1. intermetallic Zr3Co2IrGa3 in P-62m, No. 189: r2SCAN states at the Fermi level 0.61 per eV per atom
2. tantalum cobalt phosphide (Ta2CoP) in P21/m, No. 11: r2SCAN states at the Fermi level 0.47 per eV per atom